Calculated properties

With the study of doping limits (r²SCAN, against HSE06's band edges), we obtain for N3ScY2 in #164 a CBM energy minus n-type Fermi-level pinning energy of -2.31 eV and a VBM-referenced Fermi energy at the hole-doping limit of 0.16 eV. Calculations on O5Sr3Tl4 in #12 with the study of doping limits (r²SCAN+rVV10, against HSE06's band edges) yield a CBM energy minus n-type Fermi-level pinning energy of 0.72 eV. With the study of doping limits (r²SCAN, against HSE06's band edges), we obtain for LN-type O3SnZn a CBM energy minus n-type Fermi-level pinning energy of -0.83 eV and a VBM-referenced Fermi energy at the hole-doping limit of 1.84 eV. With the study of doping limits (r²SCAN+rVV10, against HSE06's band edges), we obtain for ordered Ga0.25Al0.75Sb in #215 a CBM energy minus n-type Fermi-level pinning energy of -0.40 eV, a VBM-referenced Fermi energy at the hole-doping limit of -0.55 eV and a lower of the two doping limits, each measured into the gap from its band edge of -0.55 eV. With the study of doping limits (r²SCAN, against HSE06's band edges), we obtain for AuLaO2 in #166 a CBM energy minus n-type Fermi-level pinning energy of 1.24 eV. Calculations on CuNa2O4V in #31 with the study of doping limits (r²SCAN, against HSE06's band edges) yield a CBM energy minus n-type Fermi-level pinning energy of 1.73 eV. Calculations on ordered AlSb0.5As0.5 in #122 with the study of doping limits (r²SCAN+rVV10, against HSE06's band edges) yield a CBM energy minus n-type Fermi-level pinning energy of -0.28 eV, a VBM-referenced Fermi energy at the hole-doping limit of -0.41 eV and a lower of the two doping limits, each measured into the gap from its band edge of -0.41 eV. Calculations on AgNa3S2Se6Y4 in #10 with the study of doping limits (r²SCAN, against HSE06's band edges) yield a CBM energy minus n-type Fermi-level pinning energy of 1.18 eV, a VBM-referenced Fermi energy at the hole-doping limit of 0.60 eV and a lower of the two doping limits, each measured into the gap from its band edge of 0.60 eV. Calculations on Ba2OTe in #129 with the study of doping limits (r²SCAN+rVV10, against HSE06's band edges) yield a CBM energy minus n-type Fermi-level pinning energy of -1.08 eV and a VBM-referenced Fermi energy at the hole-doping limit of 0.26 eV. Calculations on Pr2CuTaO6 in P21/c with the study of doping limits (r²SCAN, against HSE06's band edges) yield a CBM energy minus n-type Fermi-level pinning energy of 2.60 eV. With the study of doping limits (r²SCAN+rVV10, against HSE06's band edges), we obtain for Cu3Ga3Te4Se2 in C2 a CBM energy minus n-type Fermi-level pinning energy of 0.69 eV and a VBM-referenced Fermi energy at the hole-doping limit of -0.30 eV. With the study of doping limits (r²SCAN, against HSE06's band edges), we obtain for CdMg2S3 in #43 a CBM energy minus n-type Fermi-level pinning energy of -0.23 eV, a VBM-referenced Fermi energy at the hole-doping limit of 0.40 eV and a lower of the two doping limits, each measured into the gap from its band edge of -0.23 eV. Calculations on In2MgP4S12 in #3 with the study of doping limits (r²SCAN+rVV10, against HSE06's band edges) yield a CBM energy minus n-type Fermi-level pinning energy of 0.61 eV. Calculations on Cu2KPS4 in #121 with the study of doping limits (r²SCAN, against HSE06's band edges) yield a CBM energy minus n-type Fermi-level pinning energy of 1.75 eV. Calculations on Ga2S5Zn2 in #4 with the study of doping limits (r²SCAN, against HSE06's band edges) yield a CBM energy minus n-type Fermi-level pinning energy of 1.12 eV. With the study of doping limits (r²SCAN, against HSE06's band edges), we obtain for Ba3O5Si in #140 a CBM energy minus n-type Fermi-level pinning energy of 0.72 eV and a VBM-referenced Fermi energy at the hole-doping limit of 0.56 eV.